Computed values

* amorphous InGaZnO4 of low density (5.53 g/cm³), O atom (bonded to 2 Ga; 3.48 Å from the defect) at interstitial H (charge -1; as H on metal; nearest metals Zn at 1.6 Å, Zn at 1.7 Å, In at 3.2 Å, In at 3.4 Å and Zn at 3.4 Å): HSE06 on r2SCAN geometries (remark: such values missed their lab check; a learned potential made the glass; usually not the lowest form at this charge) electric quadrupole coupling constant C_Q of the O-17 nucleus 5.07 MHz
* 3C-carborundum, silicon–carbon divacancy (v_Si–v_C), 3C polytype, charge 0, spin 1, about C3v symmetry, nucleus: Si with 4 C at 1.88 to 1.89 Å, 4.65 Å from the atom with the most spin, mean of 3 alike: PBEsol on HSE06 geometries (remark: the isotropic part lacks core polarization) ²⁹Si Fermi contact term -1.79 MHz, ²⁹Si dipolar hyperfine coupling T (A∥ = a_iso + 2T) -0.35 MHz
* a-SiO2 with an OH site density of 4.1 sites/nm², reaction Ru(tmm)(CO)3 → Ru(tmm)(CO)2* + CO (Ru(tmm)(CO)3 = tricarbonyl(trimethylenemethane)ruthenium) at a full inhibitor layer of HCOOH (bound by HCOOH + OH* → CHO2* + H2O; 4.1 per nm²), lateral cell area: 1.45 nm²: rev-vdW-DF2//r2SCAN+rVV10 (remark: not checked against measurements; one patch of a glass that a learned potential made; the slab has a lower form) energy change of reaction from isolated reactants to adsorbed products 1.28 eV
* Sc5Rh2In4 in Pbam, No. 55, r2SCAN-relaxed structure, c < a < b: PBEsol + Boltzmann transport with a constant mean free path (remark: the same calculation in r2SCAN missed its lab check; so anisotropic that a polycrystal's value can lie far from the mean) apparent charge-carrier density from the modulus of the mean Hall constant at 295 K 3.48 ×10²² cm⁻³, Hall mobility at 295 K normalized to a 1 nm mean free path 0.781 cm² V⁻¹ s⁻¹
* H at the Σ3 (112)[1-10] symmetric tilt grain boundary in fcc Ir, one solute atom per 0.72 nm²: DFT (PBEsol) (remark: only its sign in r2SCAN was checked against measurements) effect of solute on work of separation, per solute atom, Rice-Wang (positive = cohesion-enhancing, negative = embrittling), without solute rearrangement to other surface sites -0.94 eV
* the (103) twin boundary in C54 TiSi2, with a the shortest axis and c the longest: PBEsol + Landauer transport (remark: the same calculation in r2SCAN missed its lab check on pure metals' clean boundaries) area-specific resistance 1.14 fΩ m², average probability of electron reflection 40.1 %, areal Landauer conductance 0.3516 ×10¹⁵ S/m²
* AlN(10-10), with one OH on each top Al and one H on each top N, reaction O-H* + Hf(NMe2)4 → O-Hf(NMe2)3* + HNMe2 (first ligand exchange), 0.93 nm² cell: ωB97M-V//r2SCAN+rVV10 (remark: r2SCAN+rVV10 missed its lab check on barriers; no saddle was found; the barrier from the intact adsorbed state is unknown) max(Ej − Ei) over all states i and later states j of the reaction path, including the desorbed state 1.21 eV
* one Au atom on free-standing monolayer 1T-ZrS2 with two S vacancies, one in each face and as close as they can be: r2SCAN+rVV10 (remark: not checked against measurements; the empty opening is metastable; leaving the opening costs more) out-of-plane migration barrier through the layer from the landing site 1.27 eV
* hydrogenated amorphous silicon carbonitride (SiCN:H) with 21% H (modelled as Si46N32C26H28), reaction Si-C + HF → Si-F + H-C of one molecule with one Si-C bond, at one 1.91 Å bond picked as typical, with the attacked Si bonded to 2 N and 2 C, and the leaving C to 4 Si at angles of 98°, 118° and 137° to the bond: PBE0-D3(BJ) on r2SCAN+rVV10 geometries (remark: the same calculation in r2SCAN+rVV10 missed its lab check on reaction energies; the glass is a bond-switching model; other bonds change too; this glass's gap and easiest reactions may be those of defects) energy of the product minus that of the free molecule plus the empty glass -0.31 eV
* the gas-phase dissociative electron attachment e⁻ + EtOH → C2H5⁻ + OH, parent molecule: ethanol: ωB97M-V//ωB97X-D3(BJ) (remark: not checked against measurements) thermochemical threshold Eth(0 K) 4.21 eV
* As dangling-bond defect (two Ga back bonds) in the near-interface region of the Al2O3/GaAs(001) stack with As-terminated GaAs, 0.7 Å into the GaAs from interface 1, the upper As-terminated (001) face of GaAs against Al2O3, total charge 0, reaction: As-H → bare As + H in a nearby bond: hybrid DFT (HSE06) (remark: one path at one site in one model; the bonds that change differ from those named; not checked against measurements) Ea,fwd 1.66 eV, reverse energy barrier 0.60 eV, reaction energy (negative = exothermic) 1.06 eV
* reaction AlH(N(CH3)2)2* → AlH(N(CH3)2)* + N(CH3)2* on Al/Ni-terminated NiAl(110): RPBE//rev-vdW-DF2 (remark: this method puts whole depositions too far uphill) reaction energy at infinite separation of the adsorbed species 0.74 eV
* CsCl-type LaAg, r²SCAN geometry: PBEsol + Boltzmann transport with a constant relaxation time (remark: the same calculation in r2SCAN missed its lab check on Hall coefficients for a constant mean free path; the lattice has imaginary phonons at 295 K in one or more functionals) low-field Hall coefficient R0 at T = 295 K 1.35 ×10⁻¹⁰ m³/C
* the reaction SiHBr* → SiH* + Br* on Si-terminated ZrSi2(021) (axes c < a < b): optB88-vdW//rev-vdW-DF2 (remark: not checked against measurements) reaction energy at infinite separation of the adsorbed species -0.81 eV
* SiO2 on Si(001), Si dangling bond (backed by three Si, a model of the Pb1 centre) near the interface, 0.6 Å into the Si from interface 2, total charge 0, reaction: Si-H + HF → Si-F + H2: r2SCAN+rVV10 (remark: one path at one site in one model; the products have a lower arrangement; not checked against measurements) reverse energy barrier 1.94 eV, reaction energy (negative = exothermic) -0.42 eV
* yttrium-doped ZrO2 in the polar Pca2_1 phase, Y on 6.25% of cation sites with compensating V_O on 1.56% of O sites, εxx = εyy = 0% referred to the polar phase's (001) plane, this phase's own lowest-energy orientation, one SQS realization, Zr30Y2O63: HSE06 on r2SCAN+rVV10 geometries (remark: not checked against measurements) energy of the highest filled state with respect to the polar Pca2_1 film's, with the anions as the alignment reference 0.00 eV, E_CBM − E_CBM(polar Pca21 film), aligned at the anions 0.00 eV
* amorphous Al2O3 on amorphous SiO2, Si atom (bonded to 3 O at 1.63 to 1.71 Å and 1 Al at 2.39 Å; 1.5 Å from the defect's centre; 0.3 Å into the amorphous Al2O3 from the interface) at an O vacancy (charge 0; 0.6 Å into the amorphous Al2O3 from the interface) in a stack: HSE06 ΔSCF (remark: atoms' shifts narrowly missed their lab check; one small model of the interface; the frozen core made Si's shifts 12% too large in test molecules) Si 2p chemical shift relative to the same atom in the absence of the defect -0.91 eV
* amorphous indium gallium zinc oxide with an atomic ratio of In:Ga:Zn = 2:1:2, In atom (neighbours O at 2.03, 2.05, 2.12, 2.23 and 2.43 Å; nearest metal Zn at 3.15 Å; 2.76 Å from the defect) at interstitial H (charge +1; as a hydroxyl; nearest metals Zn at 2.4 Å, Zn at 2.5 Å, In at 2.8 Å, Ga at 3.0 Å and In at 3.1 Å): DFT (r2SCAN) (remark: such values missed their lab check, which had only other elements; a learned potential made the glass) C_Q(¹¹⁵In) -295 MHz, electric-field-gradient (EFG) asymmetry η 0.79
* interstitial Ba atom in organosilicate glass (SiCOH) with CH3:Si = 1:1, charge state +2, averaged over cells: DFT (r2SCAN) (remark: the glass is a bond-switching model; a saddle is unconfirmed) Bader charge of Ba at the migration saddle point 1.72 e, transition-state total magnetic moment for migration 0 μB, distance between Ba and the closest neighboring atom in the activated state of migration 2.63 Å, distortion energy of the amorphous matrix at the saddle point for migration 1.23 eV
* WF6 adsorbed on a freestanding MoS2 monolayer with one S vacancy per 16 top-layer S sites, molecularly adsorbed at 0.72 per nm²: r2SCAN+rVV10 E_def(surface) 0.00 eV, ΔE_def of the adsorbate 0.00 eV, adsorbate-surface interaction energy relative to the deformed fragments -0.33 eV, nonlocal vdW term of the adsorption energy -0.26 eV
* a free-standing (001) film of 2 cation layers cut from tetragonal (P42/nmc) HfO2, indexed on a 3.6 × 3.6 × 5.2 Å cell, with 2 H2O taken up on each face per 25 Å² cell: HSE06 on r2SCAN+rVV10 geometries (remark: not checked against measurements; the film left that phase as it relaxed, and what it became depends on the search) surface excess energy per unit area relative to the parent crystal and gaseous H2O at 0 K, averaged over both sides -0.079 J/m², energy above the monoclinic bulk (space group P21/c), with H2O referenced to the free molecule at 0 K 92.3 meV per cation
* molybdenum in Im-3m, No. 229, C atom adsorption on the (110) surface, unreconstructed vicinal (5 4 -1) surface, steps along [1-11], terrace width 11.5 Å, one C per 8.1 Å of step length, C at a step site, bound to 2 step-edge and 1 terrace Mo atoms: DFT (PBEsol) vertical position with respect to the bulk-terminated step edge (positive upward) 1.00 Å, Δx from the unrelaxed step edge (+x towards the lower terrace) -0.97 Å, nearest C–Mo separation 1.99 Å
* YMgPd in P-62m, No. 189, r²SCAN geometry: LAK + Boltzmann transport with a constant relaxation time (remark: the same calculation in r2SCAN missed its lab check on Hall coefficients for a constant mean free path; the mean Hall coefficient's sign depends on the scattering that is assumed; so anisotropic that a polycrystal's value can lie far from the mean) ordinary Hall effect (OHE) coefficient in a weak a-axis magnetic field at 295 K (negative for electrons) -1.13 ×10⁻¹⁰ m³/C, ordinary Hall coefficient R0 in the low-field limit (T = 295 K, H ∥ c, negative for electrons) -11.1 ×10⁻¹⁰ m³/C, ordinary ⟨RH⟩ (295 K, B → 0, orientation average) -4.46 ×10⁻¹⁰ m³/C
* benzene adsorbed on hydroxylated anatase TiO2(001), with 4.7 terminal OH per nm², molecularly adsorbed at 0.78 per nm²: r2SCAN+rVV10 (remark: the real surface's reconstruction is left out) sum of the net atomic Bader charges over the adsorbate 0.05 e, shift in the local vacuum level above the surface upon adsorption -0.19 eV
* the Σ17 (410)[001] symmetric tilt grain boundary in bcc W: DFT (r2SCAN) (remark: not checked against measurements) W_sep 5.63 J/m²
* gaseous InMe(vinyl), name: methyl(vinyl)indium: ωB97M-V//ωB97X-D3(BJ) In 5p character of the added electron's orbital in the geometry-optimised anion 35 %, In 5s character of the added electron's orbital in the geometry-optimised anion 33 %, C 2p character of the added electron's orbital in the geometry-optimised anion 18 %, H 1s character of the added electron's orbital in the geometry-optimised anion 5 %, C 2s character of the added electron's orbital in the geometry-optimised anion 4 %, proportion of the added electron's orbital lying outside the occupied shells of the free atoms at the optimized anion geometry 6 %
* adsorbed Pt(PF3)4 on the Si-terminated (011) facet of PtSi (axes chosen so that b < a < c): detailed balance with unit sticking on rev-vdW-DF2 (remark: this method missed its lab check on binding energies) common logarithm of the desorption rate coefficient k_des in s⁻¹ at 200 °C 12.4, common logarithm of the desorption rate coefficient k_des in s⁻¹ at 300 °C 13.2, common logarithm of the desorption rate coefficient k_des in s⁻¹ at 400 °C 13.7
* gas-phase dissociative ionization e⁻ + Mo(NtBu)F → Mo(NtBu) + F⁺ + 2 e⁻: ωB97M-V//ωB97X-D3(BJ) (remark: not checked against measurements; a ground state's spin is unsure) thermochemical threshold Eth(0 K) 23.62 eV
* single Fe atom on free-standing ML h-BN with an N-rich 5-7 tilt grain boundary (N-N bonds, misorientation 21.8°), at the transition state for crossing the sheet: r2SCAN+rVV10 height above the mid-plane of the sheet 1.91 Å, Bader charge on the Fe atom 0.45 e, Hirshfeld magnetic moment of Fe 4.21 μB, N↑ − N↓ 4 μB, minimum Fe–N separation 1.92 Å, E_def of the sheet 1.78 eV
* gaseous HfCp2H⁻, triplet, anion of: bis(cyclopentadienyl)hydridohafnium: ωB97X-D3(BJ) (remark: a ground state's spin is unsure; more diffuse functions might bind the anion more) Hirshfeld charge of the hafnium atom 0.17 e, sum of Hirshfeld atomic charges over each C5H5 ligand -0.46 e, charge from Hirshfeld population analysis on the lone H bound to the central Hf -0.24 e, Hirshfeld atomic spin population of hafnium 1.19, Hirshfeld spin population on each cyclopentadienyl ligand 0.39, integrated spin density on the monoatomic H ligand of the central Hf (Hirshfeld partitioning) 0.03
* ordered Ga0.125Al0.875N in Cm, No. 8, As dopant on a N site (As_N), ordered alloy, 2a site coordinated by 3 Al and 1 Ga at an average distance of 1.91 Å, chemical potentials set to those of the pure elements: rev-vdW-DF2 with HSE06 band edges (remark: not checked against measurements) ΔHf (EF = E_VBM + Eg/2) 5.49 eV, defect charge state q (EF at midgap) 0.00 e
* chlorine incorporated in place of oxygen in an amorphous Ga-Zn-O network (Ga-to-Zn ratio of 1 to 1), O site, pre-defect bonds 1.83/1.84 Å to Ga and 1.98 Å to Zn, EF = EC, vs. ½Cl2 and ½O2: HSE06 (relaxed in HSE06) (remark: a learned potential made the glass; not checked against measurements; one site in one model) E_form, charge state +1 3.03 eV